First-principles data

[r²SCAN] SrLa4Se5 (space group No. 139): density of electronic states g(E) within roughly 0.2 eV on either side of the Fermi level = 0.526 states/eV per atom
[GGA-PBEsol] LaO3 (space group Cmcm), (100) surface, 10.1 Å film: density of electronic states g(E) within roughly 0.2 eV on either side of the Fermi level = 0.207 states/eV per atom